PBEsol predicts that a neutral vacant O site (VO) (site 4 of 4) in Gd<sub>3</sub>AlO<sub>6</sub> in Cmc2<sub>1</sub> (periodic cell with 40 atoms) has a total spin moment per cell of 84 Bohr magnetons and a largest on-site spin moment of 6.855 Bohr magnetons.

HSE06 predicts that the (001) surface of NbSn2 in I4/mmm (13.9 Å film) has a WF of 3.9 eV.

PET-OMAD-S (machine-learned potential) gives Zn at the Al position (ZnAl) in perovskite Ti<sub>3</sub>AlC (site fraction 1/8) an energy of substitution of 0.5 eV.

PET-OMat-S (machine-learned potential) predicts that Sc3HfZr2Ru3Ir3 in Imm2 has a transverse wave speed c<sub>T</sub> in a polycrystalline solid of 2.692 km/s and a θ<sub>D</sub> from the mean sound velocity of 347.3 K.

r²SCAN+D3(BJ)-ATM predicts that the (100) facet of HfTaGe in I4/mmm (t<sub>film</sub> = 7.7 Å) has a surface formation energy of 2.7 J/m^2.

HSE06 predicts that HfVTa2Ge2 in I4mm has a calculated bandgap of 0.0 eV.

PBEsol gives Au at the Pd position (AuPd) (site 2 of 3) in Ba<sub>2</sub>Pd<sub>4</sub>ZnAs<sub>3</sub> in P-4m2 (site fraction 1/16) an energy of substitution of 0.4 eV.

r2SCAN gives Pd substituting for Rh in Nb5Ir4Rh in P4/mmm (1 in 4) an energy of substitution of 0.2 eV.

PBEsol predicts that the (110) facet of barium hexaboride in Pm-3m (t<sub>film</sub> = 6.0 Å) has a calculated bandgap of 0.0 eV.

r2SCAN gives the (111) facet of Rb<sub>2</sub>ReI<sub>6</sub> in Fm-3m (t<sub>film</sub> = 6.5 Å) (remark: not the ground state) a valence band maximum below the vacuum level of 5.8 eV.

HSE06 predicts that the (010) facet of TaPt<sub>2</sub>Se<sub>3</sub>Te<sub>3</sub> in Cm (t<sub>film</sub> = 7.7 Å) has an E<sub>vac</sub> − E<sub>CBM</sub> of 4.9 eV.

PBEsol gives Ba at the Cs position (BaCs) in CsGdS<sub>2</sub> in R-3m (site fraction 1/7) a lattice parameter a of 4.086 Å, a unit-cell edge length c of 23.24 Å, a mean distance between the dopant and its 6 nearest neighbours of 3.265 Å and a lattice volume change on a per-atom basis of -2.024 %.

PBEsol gives the (100) facet of YNbAsO in P4/nmm (t<sub>film</sub> = 9.8 Å) a mean density of states in a window of roughly ±0.2 eV centred on E<sub>F</sub> of 0.455 states/eV per atom.

SCAN+rVV10 predicts that the (010) facet of BaAgBiSe<sub>3</sub> in P2<sub>1</sub>/m (t<sub>film</sub> = 4.3 Å) has an E<sub>vac</sub> − E<sub>CBM</sub> of 3.0 eV.

r2SCAN gives the (10-10) surface of Sc3Ga4Ge2 in P-62m (17.8 Å film) an avg. NN distance r<sub>NN</sub> of 2.627 Å, a vertical distance between the film's topmost and bottommost nuclei of 16.35 Å and a minimum interatomic distance of 2.564 Å.

r2SCAN gives the (110) facet of PtHg in P4/mmm (t<sub>film</sub> = 12.6 Å) a WF of 4.7 eV.